Task: estimate the DD-RSH-CAM result for a B substitutional on As (B(As)) in aluminum arsenide.
Answer: zero phonon line (electron capture at charge -1) 1.32 eV, relaxation energy (electron capture at charge -1) 0.31 eV, mean phonon energy (electron capture at charge -1) 45 meV, lower bound on the Huang Rhys factor (electron capture at charge -1) 6.9, classical barrier to nonradiative capture (electron capture at charge -1) 0.81 eV and emission peak if radiative (electron capture at charge -1) 1.00 eV